At the BLYP level, Cs₃K₃H₄F₂ (C2, No. 5) (remark: doubtful: it includes the strain energy of another functional's geometry) shows a ΔE_mix vs. Immm K₃H₂F and Immm Cs₃H₂F of 22.65 meV per atom.